Computed values

[PET-OMat-S (machine-learned potential)] trigonal Hf2CrN3 (P-3m1), Al at the Cr position (Al(Cr)), substitution level 1/8: energy of substitution = -0.9 eV
[HSE06 hybrid DFT] trigonal CsMnO6At (P312), neutral O interstitial (O(i)), 27-atom supercell: computed energy of the lowest unoccupied state relative to the highest occupied state = 2.077 eV, total spin magnetic moment of the cell = 11 μ_B, largest single-site spin moment (m_max) = 2.914 μ_B
[r2SCAN meta-GGA] monoclinic Ba2BiNbO6 (C2/c), Ge at the Bi position (Ge(Bi)), substitution level 1/4: doped-site bond distance d_avg, averaged over the 6 nearest neighbours = 2.126 angstrom, change in average atomic volume = 0.218 %
[r²SCAN+rVV10] stannite Cu2HgSiTe4 (I-42m), Sn substituting for Hg, 1 in 4 (remark: doubtful): total spin magnetic moment of the cell = 0.222 μ_B, largest single-site spin moment (m_max) = 0.029 μ_B
[r2SCAN meta-GGA] rhombohedral Zn13Al2 (R-3m), neutral Al-on-Zn antisite (Al(Zn)) (9-fold site), 30-atom supercell: DOS within ~0.4 eV of EF = 0.251 states/eV per atom
[r²SCAN+D3(BJ)] SnPt2SSe5 (P3m1), P substituting for S, 1 in 4: energy of substitution = 0.8 eV
[HSE06 hybrid DFT] PdCu4 (C2/m), (010) surface, 7.3 Å film: E_vac − EF = 4.4 eV
[GGA-PBEsol] trigonal YAgS2 (11-20) surface (P3m1), thickness t = 8.0 Å: surface energy per unit area = 0.6 J/m^2